Q: What does PBEsol on HSE06 geometries give for substitutional beryllium in diamond cubic silicon in No. 227 (charge -1, spin 1/2, about C3v symmetry, nucleus: Si with 4 Si at 2.36 to 2.38 Å, 5.77 Å from the atom with the most spin, mean of 3 alike) (remark: probably depends on the cell's size)?
A: The N↑ − N↓ in the atom's Voronoi cell is 0.025 electrons.